Relaxed structures from a DFT study of the reaction MoCl5* → MoCl4* + Cl* on Si-terminated tetragonal MoSi2(112) precovered with 3.2 N(CH3)2 per nm²

They can include metastable forms and reference structures, such as a clean host or a free molecule. Learned potentials proposed many of the starting structures, and made any amorphous part.

A slab (C8H24Mo24N4Si60), relaxed in rev-vdW-DF2 with the first 48 atoms held:
120
Lattice="12.8556 0 0 -3.222 9.6417 0 0 0 25" pbc="T T F"
Si 3.178 3.18 6
Si 9.606 3.18 6
Si -0.039 6.394 6
Si 6.389 6.394 6
Si 3.172 9.608 6
Si 9.6 9.608 6
Si 5.609 2.397 6.673
Si 12.036 2.397 6.673
Si 2.392 5.611 6.673
Si 8.82 5.611 6.673
Si -0.825 8.825 6.673
Si 5.603 8.825 6.673
Mo 1.581 1.583 7.321
Mo 8.009 1.583 7.321
Mo 4.793 4.797 7.321
Mo 11.22 4.797 7.321
Mo 1.576 8.011 7.321
Mo 8.004 8.011 7.321
Si 3.982 0.769 7.968
Si 10.41 0.769 7.968
Si 0.765 3.983 7.968
Si 7.193 3.983 7.968
Si 3.977 7.197 7.968
Si 10.404 7.197 7.968
Si 3.196 3.199 8.641
Si 9.624 3.199 8.641
Si -0.02 6.413 8.641
Si 6.407 6.413 8.641
Si 3.191 9.627 8.641
Si 9.619 9.627 8.641
Mo 5.597 2.385 9.289
Mo 12.024 2.385 9.289
Mo 2.38 5.599 9.289
Mo 8.808 5.599 9.289
Mo -0.836 8.813 9.289
Mo 5.591 8.813 9.289
Si 1.57 1.571 9.937
Si 7.997 1.571 9.937
Si 4.781 4.785 9.937
Si 11.209 4.785 9.937
Si 1.564 7.999 9.937
Si 7.992 7.999 9.937
Si 4 0.787 10.609
Si 10.428 0.787 10.609
Si 0.784 4.001 10.609
Si 7.212 4.001 10.609
Si 3.995 7.215 10.609
Si 10.423 7.215 10.609
Mo 3.196 3.193 11.242
Mo -0.019 6.41 11.249
Mo 9.621 3.196 11.26
Mo 6.407 6.407 11.252
Mo 3.189 9.624 11.251
Mo 9.612 9.626 11.256
Si 5.616 2.403 11.846
Si 5.607 8.84 11.845
Si 12.041 2.404 11.871
Si 2.394 5.617 11.861
Si 8.819 5.623 11.877
Si -0.819 8.828 11.864
Si 8.013 1.579 12.73
Si 4.779 4.795 12.734
Si 1.587 1.563 12.759
Si 11.232 4.782 12.757
Si 1.576 7.997 12.773
Si 8.018 7.992 12.754
Mo 4.016 0.796 13.148
Mo 0.807 4.003 13.138
Mo -2.413 7.223 13.144
Mo 4.008 7.225 13.139
Mo 10.447 0.808 13.163
Mo 7.224 4.016 13.152
Si 3.182 3.159 13.816
Si 9.631 3.155 13.841
Si -0.016 6.34 13.832
Si 3.193 9.583 13.845
Si 9.633 9.571 13.84
Si 6.4 6.337 13.851
Si 5.683 2.4 14.301
Si 5.773 8.749 14.291
Si -0.573 2.319 14.501
Si 2.563 5.545 14.484
Si 9.078 5.513 14.496
Si -0.624 8.734 14.49
N -0.734 2.367 16.236
N 2.688 5.517 16.223
N 8.826 5.578 16.23
N -0.544 8.719 16.227
H 3.47 1.023 16.315
H -0.192 4.401 16.335
H 3.232 7.549 16.32
H 9.132 7.661 16.29
H 11.489 0.369 16.454
H 2.128 3.496 16.474
H 8.371 3.532 16.488
H -1.356 6.785 16.456
C -0.742 3.652 16.924
C 8.154 4.507 16.948
C 8.605 6.875 16.851
H 7.524 7.135 16.874
C 3.21 0.194 16.988
C 11.457 1.323 16.997
C 2.625 4.308 17.026
H 7.051 4.639 16.951
C 3.22 6.654 16.957
H 11.081 4.027 17.072
C -0.868 7.569 17.053
H 10.391 1.566 17.186
H 3.64 3.963 17.312
H 4.256 6.468 17.307
H 0.045 7.141 17.512
H 0.899 9.544 17.547
H 2.464 0.56 17.722
H 2.596 6.863 17.847
H -0.263 3.561 17.916
H 8.975 6.874 17.892
H -1.555 7.856 17.871
H 11.955 1.189 17.975
H 2.056 4.488 17.957
H 8.499 4.483 17.998
